Calculated properties

AlYTeO6 (P312), temperature: 300 | Boltzmann equation in the hybrid HSE06 | direction-averaged lattice thermal conductivity κ_lat at 300 K from the HSE06 phonon BTE 12.61 W/m·K | phonon thermal conductivity κph at 300 K in the direction of poorest heat conduction, calculated with HSE06 10.57 W/m·K | HSE06 Boltzmann-transport lattice thermal conductivity anisotropy (highest/lowest direction) at 300 K 1.29 | mean relative phonon linewidth at 300 K (BTE, HSE06) 0.90 % | proportion of lattice thermal conductivity due to interband phonon tunnelling at 300 K (Boltzmann transport, HSE06) 1.40 %
laihunite (Fe3Si2O8), temperature: 300 | Boltzmann equation in the hybrid HSE06 (remark: without scattering by spins) | direction-averaged lattice thermal conductivity κ_lat at 300 K from the HSE06 phonon BTE 6.08 W/m·K | lowest principal lattice thermal conductivity (LTC) at 300 K from an HSE06 phonon BTE calculation 4.91 W/m·K | HSE06 Boltzmann-transport lattice thermal conductivity anisotropy (highest/lowest direction) at 300 K 1.37